formula	symmetry	functional	result
Ca2CeMoO6	P21/c	r2SCAN+U shifted to the HSE06 gap	refractive index (589 nm, nearly ⊥ ab plane) 2.05; refractive index at 589 nm for light polarized along b 2.63; refractive index at 589 nm for light polarized at 8° to a 2.57
VGa₃Na₃O₈	C2/m	r2SCAN+U shifted to the HSE06 gap	refractive index (589 nm, nearly ⊥ ab plane) 1.78; refractive index at 589 nm for light polarized along b 1.92; refractive index at 589 nm for light polarized at 8° to a 1.98
CrTl₂RbCl₆	P2₁/c	r2SCAN+U+rVV10 shifted to the HSE06 gap	principal index of refraction at λ = 589 nm with vibration direction 8° from c 1.95; refractive index at 589 nm for light polarized almost perpendicular to the bc plane 1.96; refractive index at 589 nm for light polarized along b 1.98
BiCs₃Br₆	P4₂/m	r2SCAN+rVV10 shifted to the HSE06 gap	ordinary index no at 589 nm (E ⊥ c) 2.00; c-axis refractive index at 589 nm 1.99
Ag3AsSe4	Pmn21	r2SCAN+rVV10 shifted to the HSE06 gap	refractive index na at 589 nm 3.13; refractive index at 589 nm for light polarized along b 3.88; c-axis refractive index at 589 nm 3.94
PaCaK₂Se₄	P2/m	r2SCAN+rVV10 shifted to the HSE06 gap	principal index of refraction at λ = 589 nm with vibration direction 35° from c 2.13; refractive index at 589 nm for light polarized along b 2.25; refractive index at 589 nm for light polarized at 17° to a 2.28
MnPbCl₅	C2/c	r2SCAN+U+rVV10 shifted to the HSE06 gap	refractive index at 589 nm for light polarized at 49° to a 1.97; refractive index at 589 nm for light polarized along b 2.23; principal index of refraction at λ = 589 nm with vibration direction 30° from c 2.35
ZrGaKBr₆	P-31c	r2SCAN+rVV10 shifted to the HSE06 gap	ordinary index no at 589 nm (E ⊥ c) 2.33; c-axis refractive index at 589 nm 2.01
RhMnBaO₆	P312	r2SCAN shifted to the HSE06 gap	ordinary index no at 589 nm (E ⊥ c) 2.76; c-axis refractive index at 589 nm 3.09
C₁₆H₈S₄Se₄	P-1	r2SCAN+rVV10 shifted to the HSE06 gap	principal index of refraction at λ = 589 nm with vibration direction 45° from c 1.93; refractive index n at 38° from [010] (λ = 589 nm) 2.12; refractive index at 589 nm for light polarized at 44° to a 2.20
In₂CeCsI₆	R3	r2SCAN+U shifted to the HSE06 gap	ordinary index no at 589 nm (E ⊥ c) 2.02; c-axis refractive index at 589 nm 2.01
ErLa₂K₃Se₆	C2/m	r2SCAN+rVV10 shifted to the HSE06 gap	refractive index n for 589 nm light polarised normal to (001) 2.28; refractive index at 589 nm for light polarized along b 2.45; refractive index na at 589 nm 2.45
AuCs₄SF	I4mm	r2SCAN+rVV10 shifted to the HSE06 gap	ordinary index no at 589 nm (E ⊥ c) 2.06; c-axis refractive index at 589 nm 2.10
FrBiC₂O₆	C2/c	r2SCAN shifted to the HSE06 gap + SOC	principal index of refraction at λ = 589 nm with vibration direction 14° from c 1.77; refractive index at 589 nm for light polarized along b 1.81; refractive index at 589 nm for light polarized at 35° to a 1.87
WTeBr₉	P2₁/m	r2SCAN+U+rVV10 shifted to the HSE06 gap	principal index of refraction at λ = 589 nm with vibration direction 30° from c 2.43; refractive index at 589 nm for light polarized at 17° to a 2.70; refractive index at 589 nm for light polarized along b 2.67
CoPb₂TeO₆	P-1	r2SCAN+U shifted to the HSE06 gap	refractive index n at 27° from [010] (λ = 589 nm) 2.35; principal index of refraction at λ = 589 nm with vibration direction 57° from c 2.36; refractive index at 589 nm for light polarized at 45° to a 2.36
RbPO3	Pnma	r2SCAN shifted to the HSE06 gap	refractive index na at 589 nm 1.50; refractive index at 589 nm for light polarized along b 1.53; c-axis refractive index at 589 nm 1.52
CaMg3O4	Cmmm	r2SCAN shifted to the HSE06 gap	refractive index na at 589 nm 1.78; refractive index at 589 nm for light polarized along b 1.77; c-axis refractive index at 589 nm 1.77
SnInScBr₆	P312	r2SCAN+rVV10 shifted to the HSE06 gap	ordinary index no at 589 nm (E ⊥ c) 2.32; c-axis refractive index at 589 nm 2.21
Ba₂TeCl₂	P-3m1	r2SCAN+rVV10 shifted to the HSE06 gap	ordinary index no at 589 nm (E ⊥ c) 2.07; c-axis refractive index at 589 nm 2.04
CrMgP₂O₇	P2₁/c	r2SCAN+U shifted to the HSE06 gap	principal index of refraction at λ = 589 nm with vibration direction 52° from c 1.62; refractive index at 589 nm for light polarized at 32° to a 1.63; refractive index at 589 nm for light polarized along b 1.65
C15H16N4O2	Cc	r2SCAN+rVV10 shifted to the HSE06 gap	refractive index at 589 nm for light polarized at 47° to a 1.61; refractive index at 589 nm for light polarized along b 1.75; principal index of refraction at λ = 589 nm with vibration direction 26° from c 1.83
C₁₆H₁₄N₆O	P-1	r2SCAN+rVV10 shifted to the HSE06 gap	refractive index at 589 nm for light polarized at 45° to a 1.73; refractive index n for 589 nm light polarised in a different direction, also at 45° to [100] 1.76; refractive index n at 34° from [010] (λ = 589 nm) 1.85
W₄MgSr₆O₁₈	P1	r2SCAN+U shifted to the HSE06 gap	refractive index at 589 nm for light polarized at 37° to a 2.10; refractive index n at 40° from [010] (λ = 589 nm) 2.11; principal index of refraction at λ = 589 nm with vibration direction 37° from c 2.41
CuSm₂CsSe₄	Cmcm	r2SCAN+rVV10 shifted to the HSE06 gap	refractive index na at 589 nm 2.76; refractive index at 589 nm for light polarized along b 2.63; c-axis refractive index at 589 nm 2.84
C₂H₁₄F₄O₅SZr	P-1	r2SCAN+rVV10 shifted to the HSE06 gap	principal index of refraction at λ = 589 nm with vibration direction 16° from c 1.52; refractive index at 589 nm for light polarized almost perpendicular to the bc plane 1.56; refractive index n at 23° from [010] (λ = 589 nm) 1.60
PuY₃Cs₃O₈	R-3m	r2SCAN shifted to the HSE06 gap	ordinary index no at 589 nm (E ⊥ c) 1.87; c-axis refractive index at 589 nm 1.78
HgRuS₂O₈	P-1	r2SCAN shifted to the HSE06 gap	principal index of refraction at λ = 589 nm with vibration direction 12° from c 0.94; refractive index at 589 nm for light polarized at 42° to a 1.21; refractive index n at 18° from [010] (λ = 589 nm) 1.77
Bi₂Ca₂Ba	P-3m1	r2SCAN+rVV10 shifted to the HSE06 gap	ordinary index no at 589 nm (E ⊥ c) 3.80; c-axis refractive index at 589 nm 4.19
Ca₂B₂O₅	P2₁2₁2₁	r2SCAN shifted to the HSE06 gap	refractive index na at 589 nm 1.63; refractive index at 589 nm for light polarized along b 1.67; c-axis refractive index at 589 nm 1.68
Ag2CoI4	I-42m	r2SCAN+U+rVV10 shifted to the HSE06 gap	ordinary index no at 589 nm (E ⊥ c) 2.22; c-axis refractive index at 589 nm 2.24
GaZnKBr₄	P2₁/m	r2SCAN+rVV10 shifted to the HSE06 gap	refractive index at 589 nm for light polarized along b 1.96; refractive index at 589 nm for light polarized at 36° to a 2.00; principal index of refraction at λ = 589 nm with vibration direction 18° from c 2.05